Relaxed structures from a DFT study of these cases:
- interstitial S in IrO2 (P42/mnm); S takes a site of O and pushes that atom out
- a neutral Ir vacancy in IrO2 (P42/mnm)
- S trapped at a vacancy of Ir in IrO2 (P42/mnm)
- a neutral O vacancy in IrO2 (P42/mnm)
- S trapped at a vacancy of O in IrO2 (P42/mnm)
- S migration by the interstitial mechanism in IrO2 (P42/mnm); at rest S takes a site of O and pushes that atom out

They can include metastable forms, forms that only their symmetry keeps from distorting, and reference structures, such as a clean host or a free molecule. Many lattices were held, and may come from another functional. Learned potentials proposed many of the starting structures, and made any amorphous part.

A supercell (48 Ir, 96 O and 1 S atoms), relaxed in r2SCAN:
145
Lattice="9.0115 9.0115 0 -9.0115 9.0115 0 0 9.0115 9.5318" pbc="T T T"
Ir 0.008 0.014 0
Ir 4.543 4.566 0.014
O 1.376 5.912 0.002
O 3.111 7.629 -0.001
Ir 4.506 9.019 0.006
O 5.901 10.405 0.004
O -1.408 12.098 0.005
O 3.105 12.128 0.001
Ir -0.016 13.508 0.007
O -1.368 16.646 0.003
O 0.746 3.73 1.589
O -0.872 5.391 1.589
O 3.671 5.427 1.589
Ir -2.251 6.744 1.589
Ir 2.242 6.774 1.589
O -3.664 8.052 1.589
O 0.84 8.153 1.589
O 5.377 8.165 1.589
O -0.853 9.916 1.589
O 3.639 9.882 1.589
O 8.153 9.889 1.589
S -5.217 10.05 1.589
Ir -2.302 11.214 1.589
O -4.304 11.302 1.589
Ir 2.245 11.266 1.589
Ir 6.757 11.276 1.589
Ir -6.887 11.377 1.589
O 0.846 12.644 1.589
O 5.361 12.655 1.589
O -3.254 13.11 1.589
O -0.835 14.413 1.589
O 3.634 14.361 1.589
Ir 2.236 15.743 1.589
Ir -2.233 15.796 1.589
O 0.889 17.187 1.589
Ir -0.03 4.538 3.188
O 1.376 5.912 3.176
O -1.397 7.614 3.19
O 3.111 7.629 3.178
Ir -4.485 8.92 3.247
Ir -0.006 9.015 3.185
Ir 4.506 9.019 3.171
O 1.388 10.402 3.179
O 5.901 10.405 3.174
O -1.408 12.098 3.172
O 3.105 12.127 3.177
O 7.603 12.149 3.181
O -5.98 12.255 3.191
Ir -0.016 13.508 3.171
Ir 4.502 13.512 3.183
Ir -4.469 13.578 3.164
O 1.381 14.888 3.184
O 5.908 14.892 3.193
O -3.106 14.974 3.191
O -1.368 16.646 3.175
O 3.094 16.582 3.191
Ir 0.008 18.037 3.178
O 1.332 19.476 3.195
O -2.953 10.202 3.254
O -3.638 12.642 4.739
O -3.632 17.165 4.75
Ir 2.251 6.754 4.764
O 0.868 8.146 4.767
O -0.833 9.878 4.79
O 3.645 9.884 4.759
Ir -2.238 11.241 4.78
Ir -6.757 11.286 4.764
Ir 2.252 11.264 4.766
Ir 6.759 11.267 4.763
O 0.846 12.641 4.762
O 5.366 12.65 4.771
O -5.386 14.369 4.776
O -0.863 14.38 4.756
O 3.642 14.366 4.779
O 8.162 14.38 4.783
Ir 2.245 15.749 4.773
Ir 6.779 15.748 4.795
Ir -2.234 15.785 4.76
O 0.874 17.161 4.759
O -0.86 18.885 4.768
O 3.659 18.877 4.781
O 0.846 21.675 4.773
O 5.375 17.066 4.875
Ir -4.501 13.508 6.342
Ir -0.005 13.514 6.347
O -3.086 14.883 6.33
O -5.901 16.626 6.346
O -1.361 16.621 6.346
Ir -4.5 18.012 6.325
Ir 0.019 18.022 6.348
O -3.107 19.4 6.339
O 1.407 19.408 6.349
O -1.361 7.609 6.364
Ir 0.019 9.011 6.361
O -3.106 10.389 6.371
O 1.407 10.396 6.361
O -5.893 12.127 6.356
O -1.404 12.141 6.36
O 3.118 12.127 6.353
Ir 4.51 13.508 6.368
O -7.627 14.902 6.351
O 1.384 14.902 6.359
O 5.925 14.883 6.38
O 3.11 16.626 6.364
Ir 4.511 18.012 6.385
O -1.404 21.153 6.35
Ir -0.005 22.525 6.363
O -3.636 17.066 7.835
O -0.86 9.874 7.942
Ir -2.252 11.267 7.947
Ir 2.254 11.286 7.946
O -3.646 12.65 7.938
O 0.846 12.663 7.937
O -5.37 14.366 7.931
O -0.85 14.38 7.926
O 3.626 14.37 7.934
Ir -6.767 15.749 7.937
Ir -2.233 15.748 7.914
Ir 2.251 15.765 7.946
O 0.868 17.157 7.942
O -5.352 18.877 7.928
O -0.833 18.889 7.92
Ir -2.238 20.253 7.93
Ir 2.251 20.275 7.944
O 0.846 21.652 7.947
Ir 6.778 15.785 7.95
O -8.137 17.161 7.951
O 5.38 17.165 7.96
O 3.645 18.896 7.951
O -3.638 21.654 7.97
O -0.863 23.391 7.954
O 1.332 10.465 9.515
O -1.409 12.149 9.529
O 3.031 12.255 9.519
Ir -0.03 13.549 9.522
O -3.104 14.892 9.517
O 5.905 14.974 9.519
O -5.917 16.582 9.519
O -1.397 16.625 9.52
Ir -4.485 17.932 9.463
Ir -0.006 18.026 9.525
O -2.953 19.213 9.455
O 1.388 19.414 9.531
Ir 4.502 22.523 9.527
O 1.382 23.9 9.526

A supercell (47 Ir, 96 O and 1 S atoms), relaxed in r2SCAN:
144
Lattice="9.0115 9.0115 0 -9.0115 9.0115 0 0 9.0115 9.5318" pbc="T T T"
O -3.117 5.894 0.004
O 1.39 5.898 0.002
O -1.393 7.62 0.006
O 3.115 7.62 0.002
Ir -0.002 9.01 0.011
O -3.114 10.402 0.002
O 1.388 10.4 0.007
O -7.569 10.456 0.019
O -1.394 12.128 0.002
O 3.112 12.124 0.002
O -5.87 12.154 0.006
Ir -4.485 13.539 0.005
O -3.09 14.933 0.007
O -1.297 16.726 0.096
S -0.174 17.848 0.309
O 8.128 9.729 1.499
Ir 6.734 11.275 1.549
Ir 2.264 15.746 1.549
O 0.718 17.137 1.502
O 0.87 3.648 1.583
O -0.866 5.365 1.586
O 3.649 5.375 1.592
Ir -2.255 6.757 1.592
Ir 2.252 6.76 1.589
O -3.648 8.145 1.586
O 0.859 8.149 1.598
O 5.369 8.155 1.596
O -5.364 9.882 1.582
O -0.863 9.872 1.598
O 3.641 9.874 1.588
Ir -6.742 11.282 1.577
Ir -2.253 11.264 1.589
Ir 2.252 11.264 1.593
O -3.638 12.661 1.592
O 0.861 12.652 1.587
O 5.371 12.666 1.596
O -0.857 14.381 1.596
O 3.655 14.383 1.595
Ir -2.259 15.765 1.631
Ir -0.003 4.499 3.171
O 1.386 5.895 3.175
O -1.391 7.622 3.181
O 3.112 7.627 3.175
Ir -4.513 9.009 3.171
Ir 0.001 9.014 3.193
Ir 4.504 9.015 3.176
O -3.117 10.398 3.175
O 1.391 10.402 3.187
O 5.899 10.399 3.16
O -5.898 12.126 3.192
O -1.387 12.125 3.175
O 3.115 12.128 3.183
O 7.631 12.107 3.153
Ir -4.513 13.511 3.185
Ir 0.003 13.516 3.176
Ir 4.508 13.52 3.188
O -3.128 14.896 3.195
O 1.388 14.91 3.16
O 5.898 14.909 3.183
O -1.4 16.624 3.217
O 3.095 16.643 3.153
Ir -0.009 18.014 3.217
O 1.386 19.409 3.161
O -0.863 5.365 4.762
Ir -2.249 6.763 4.766
Ir 2.254 6.757 4.756
O -3.648 8.148 4.762
O 0.872 8.155 4.785
O -0.857 9.885 4.785
O 3.644 9.878 4.768
Ir -2.255 11.266 4.756
Ir 2.256 11.268 4.775
Ir 6.76 11.263 4.753
O -3.651 12.653 4.767
O 0.865 12.655 4.768
O 5.374 12.657 4.765
O -5.37 14.373 4.767
O -0.861 14.378 4.771
O 3.646 14.386 4.765
Ir -2.261 15.762 4.784
Ir 2.252 15.772 4.754
O -3.646 17.162 4.77
O 0.865 17.17 4.788
O -0.853 18.89 4.788
O 3.633 18.877 4.761
Ir 2.247 20.27 4.763
O 0.853 21.656 4.761
O -1.387 7.626 6.346
O -3.146 10.426 6.337
O -1.402 12.144 6.341
O -7.596 14.876 6.337
O -5.88 16.622 6.341
Ir 0.006 9.018 6.388
O 1.398 10.41 6.382
O -5.904 12.12 6.355
O 3.121 12.133 6.35
Ir -4.512 13.512 6.359
Ir 0.005 13.519 6.354
Ir 4.51 13.522 6.36
O -3.122 14.901 6.367
O 1.397 14.908 6.351
O 5.907 14.918 6.37
O -1.394 16.63 6.364
O 3.114 16.629 6.351
Ir -4.505 18.029 6.354
Ir -0.003 18.021 6.374
Ir 4.499 18.021 6.35
O -3.115 19.42 6.351
O 1.386 19.408 6.359
O -1.396 21.138 6.351
Ir -0.002 22.523 6.35
O -0.944 9.881 7.865
Ir -2.252 11.26 7.911
O -3.65 12.656 7.946
O 0.875 12.663 7.946
O -5.367 14.374 7.946
O -0.86 14.382 7.943
O 3.654 14.39 7.945
Ir -6.763 15.771 7.911
Ir -2.256 15.768 7.95
Ir 2.254 15.77 7.943
Ir 6.775 15.787 7.934
O -8.144 17.078 7.865
O -3.642 17.163 7.942
O 5.377 17.173 7.939
O -5.36 18.899 7.946
O 3.634 18.877 7.941
Ir -2.254 20.278 7.943
Ir 2.248 20.271 7.946
O -3.634 21.677 7.945
O 0.853 21.657 7.941
O -0.85 23.401 7.939
Ir 2.269 11.281 7.968
O 0.859 17.157 7.953
O -0.867 18.884 7.953
O -1.393 12.122 9.501
Ir 0 13.518 9.527
O -5.902 16.63 9.501
Ir -4.506 18.023 9.527
Ir 4.503 18.023 9.528
O 5.88 19.421 9.5
Ir -0.001 22.526 9.528
Ir 4.503 22.526 9.529
O 1.398 23.903 9.5

A supercell (47 Ir, 96 O and 1 S atoms), relaxed in r2SCAN:
144
Lattice="9.0115 9.0115 0 -9.0115 9.0115 0 0 9.0115 9.5318" pbc="T T T"
O 1.415 1.468 0
O 3.142 3.141 0
O -1.424 3.152 0
Ir -0.003 4.513 0
Ir 4.522 4.527 0
O -3.113 5.893 0
O 1.388 5.898 0
O 5.911 5.921 0
O -5.907 7.616 0
O -1.395 7.622 0
O 3.107 7.618 0
O 7.616 7.761 0
Ir -4.506 9.012 0
Ir -0.007 9.014 0
Ir 4.485 9.013 0
S 8.712 8.993 0
O -3.113 10.405 0
O 1.383 10.404 0
O 5.82 10.447 0
O -1.396 12.133 0
O 3.112 12.122 0
Ir -0.002 13.524 0
Ir 4.511 13.507 0
O 1.397 14.907 0
O 8.136 9.765 1.318
O 0.87 3.652 1.583
O -0.861 5.373 1.591
O 3.647 5.379 1.59
Ir -2.255 6.759 1.589
Ir 2.245 6.762 1.59
O -3.645 8.149 1.587
O 0.851 8.153 1.591
O 5.359 8.158 1.591
O -5.364 9.884 1.584
O -0.866 9.876 1.594
O 3.625 9.869 1.593
Ir -6.745 11.283 1.569
Ir -2.254 11.268 1.593
Ir 2.244 11.265 1.591
Ir 6.727 11.28 1.561
O -3.636 12.664 1.588
O 0.854 12.654 1.587
O 5.365 12.666 1.614
O -0.855 14.397 1.593
O 3.658 14.369 1.581
Ir -2.258 15.785 1.608
Ir 2.262 15.757 1.596
O 0.873 17.046 1.696
Ir 0.04 17.982 3.149
O 1.398 19.409 3.148
Ir -0.001 4.5 3.174
O 1.384 5.898 3.179
O -1.396 7.625 3.18
O 3.105 7.629 3.178
Ir -4.504 9.014 3.176
Ir -0.008 9.019 3.187
Ir 4.5 9.013 3.178
O -3.113 10.405 3.185
O 1.383 10.404 3.185
O 5.904 10.387 3.162
O -5.892 12.129 3.183
O -1.395 12.125 3.186
O 3.11 12.125 3.183
O 7.639 12.102 3.155
Ir -4.505 13.516 3.175
Ir -0.001 13.513 3.179
Ir 4.503 13.517 3.187
O -3.11 14.902 3.175
O 1.428 14.866 3.183
O 5.896 14.906 3.179
O -1.392 16.634 3.188
O 3.138 16.611 3.179
O -0.851 18.886 4.736
O -0.863 5.363 4.762
Ir -2.252 6.758 4.763
O -3.643 8.151 4.766
O 0.865 8.158 4.77
O -5.369 9.873 4.762
O -0.851 9.875 4.796
O 3.642 9.874 4.77
Ir -6.76 11.262 4.757
Ir -2.246 11.256 4.781
Ir 2.251 11.262 4.775
Ir 6.765 11.256 4.75
O 0.855 12.645 4.77
O -3.643 12.653 4.766
O 5.369 12.653 4.765
O -5.367 14.38 4.758
O -0.863 14.375 4.77
O 3.644 14.38 4.774
Ir -6.754 15.765 4.766
Ir -2.252 15.77 4.769
Ir 2.257 15.765 4.766
O -3.643 17.163 4.766
O 0.865 17.17 4.762
O 0.855 21.656 4.761
O -1.392 7.623 6.344
O -5.902 12.125 6.349
O 3.12 12.129 6.348
Ir -4.508 13.517 6.345
O -7.583 14.866 6.348
Ir -0.009 18.031 6.345
O -3.113 19.417 6.347
O 1.383 19.415 6.347
O -1.395 21.137 6.346
Ir 0.041 8.97 6.383
O -3.108 10.387 6.37
O 1.398 10.397 6.383
O -1.373 12.102 6.377
Ir -0.001 13.512 6.358
Ir 4.506 13.516 6.356
O -3.116 14.906 6.353
O 1.384 14.91 6.353
O 5.901 14.902 6.356
O -5.873 16.611 6.353
O -1.396 16.637 6.351
O 3.105 16.64 6.354
Ir -4.504 18.026 6.356
Ir 4.5 18.024 6.353
Ir -0.001 22.525 6.353
O -8.139 17.046 7.835
O -3.647 12.666 7.918
O 0.87 12.663 7.949
O -0.861 14.384 7.941
O 3.647 14.39 7.942
Ir -6.749 15.756 7.935
Ir -2.255 15.771 7.942
Ir 2.245 15.774 7.941
Ir 6.754 15.785 7.924
O -3.645 17.161 7.944
O 0.851 17.164 7.94
O 5.359 17.169 7.941
O -5.364 18.895 7.947
O -0.867 18.887 7.938
O 3.625 18.88 7.938
Ir -2.254 20.279 7.939
Ir 2.244 20.277 7.94
O -3.636 21.675 7.943
O 0.854 21.665 7.945
O -0.855 23.408 7.938
Ir -2.285 11.28 7.97
Ir 2.267 11.283 7.963
O -5.353 14.369 7.95
O -0.875 9.765 8.213

A supercell (48 Ir, 95 O and 1 S atoms), relaxed in r2SCAN:
144
Lattice="9.0115 9.0115 0 -9.0115 9.0115 0 0 9.0115 9.5318" pbc="T T T"
S 1.349 1.35 0
O -1.364 3.089 0
O 3.137 3.138 -0.001
Ir -4.501 4.511 -0.001
Ir 0.009 4.517 -0.001
Ir 4.505 4.505 -0.001
O -3.11 5.901 -0.001
O 1.391 5.905 -0.001
O 5.875 5.875 -0.001
O 7.527 7.528 -0.001
O -5.924 7.649 -0.001
O -1.388 7.625 -0.001
O 3.112 7.615 -0.001
Ir 8.891 8.892 -0.001
Ir -4.495 9.02 -0.001
Ir 0.001 9.013 -0.001
Ir 4.5 9.004 -0.001
O -3.106 10.402 -0.001
O 1.39 10.401 -0.001
O 5.883 10.401 0
O -1.398 12.124 -0.001
O 3.12 12.132 -0.001
Ir -0.008 13.511 -0.001
O 1.389 14.894 -0.001
O 0.893 3.698 1.617
O -0.862 5.369 1.589
O 3.647 5.365 1.599
Ir -2.25 6.762 1.585
Ir 2.252 6.757 1.591
O -3.644 8.149 1.589
O 0.862 8.149 1.586
O 5.349 8.13 1.589
O 8.053 9.788 1.613
O -5.314 9.904 1.616
O -0.862 9.874 1.586
O 3.643 9.873 1.585
Ir -2.254 11.264 1.591
Ir 2.254 11.266 1.581
Ir 6.752 11.259 1.587
O -3.647 12.658 1.599
O 0.86 12.654 1.585
O 5.382 12.667 1.58
O -0.881 14.361 1.589
O 3.655 14.395 1.58
Ir -2.288 15.735 1.599
Ir 2.247 15.764 1.587
O 0.776 17.065 1.612
Ir -6.728 11.295 1.654
Ir 0 4.515 3.185
O 1.39 5.902 3.186
O -1.39 7.623 3.175
O 3.113 7.621 3.178
Ir -4.497 9.012 3.185
Ir 0 9.012 3.172
Ir 4.504 9.008 3.173
O -3.109 10.401 3.186
O 1.388 10.399 3.163
O 5.883 10.411 3.176
O -1.391 12.125 3.178
O 3.123 12.135 3.159
O 7.632 12.121 3.171
O -5.866 12.159 3.249
Ir -4.493 13.53 3.202
Ir -0.003 13.516 3.174
Ir 4.513 13.525 3.163
O -3.116 14.908 3.199
O 1.399 14.894 3.176
O 5.9 14.912 3.167
O -1.41 16.614 3.183
O 3.108 16.644 3.171
Ir -0.02 18.004 3.188
O 1.39 19.412 3.208
Ir 2.258 11.27 4.736
O 5.383 12.668 4.747
O 3.657 14.396 4.747
Ir -2.256 6.756 4.758
Ir 2.253 6.763 4.77
O 0.861 8.147 4.76
O -0.864 9.874 4.76
O 3.647 9.876 4.755
Ir -2.249 11.265 4.77
Ir 6.762 11.265 4.76
O -3.628 12.668 4.783
O 0.864 12.659 4.754
O -5.355 14.396 4.783
O -0.868 14.378 4.761
O 8.143 14.378 4.77
Ir -2.256 15.768 4.773
Ir 2.253 15.774 4.761
O -3.646 17.155 4.761
O 0.861 17.159 4.771
O 5.366 17.155 4.77
O -0.864 18.885 4.771
O 3.648 18.888 4.776
Ir 2.258 20.281 4.795
O 0.864 21.67 4.776
O -1.409 7.603 6.348
Ir -0.019 8.993 6.343
O 1.389 10.401 6.323
O 3.145 12.159 6.281
Ir 0 13.527 6.345
Ir 4.518 13.53 6.329
O 1.39 14.914 6.345
O 5.896 14.907 6.331
Ir -4.497 18.023 6.345
O -3.109 19.412 6.345
O -3.129 10.411 6.355
O -5.889 12.135 6.372
O -1.38 12.12 6.36
Ir -4.498 13.525 6.368
O -7.612 14.894 6.355
O -3.111 14.912 6.363
O -5.904 16.644 6.36
O -1.39 16.634 6.356
O 3.113 16.633 6.353
Ir 0 18.024 6.359
Ir 4.504 18.02 6.357
O 1.388 19.411 6.368
O -1.391 21.137 6.353
Ir -0.004 22.527 6.357
O -0.958 9.79 7.918
Ir -2.259 11.259 7.943
Ir 2.283 11.294 7.876
O 0.892 12.708 7.914
O -0.862 14.38 7.942
O 3.647 14.377 7.931
Ir 6.724 15.735 7.932
Ir -6.765 15.764 7.943
Ir -2.25 15.774 7.945
Ir 2.252 15.769 7.94
O -8.236 17.065 7.919
O 5.349 17.141 7.941
O -3.644 17.161 7.942
O 0.862 17.16 7.944
O -5.313 18.916 7.914
O -0.862 18.886 7.944
O 3.642 18.884 7.946
Ir -2.255 20.276 7.94
Ir 2.254 20.278 7.95
O -3.647 21.669 7.931
O 0.86 21.665 7.946
O -0.882 23.373 7.941
O -3.63 12.667 7.951
O -5.356 14.395 7.951
